First-principles data

According to r2SCAN+rVV10, Sr₉HO₈ (I4/mmm, #139) has a calculated band gap of 0.0 eV.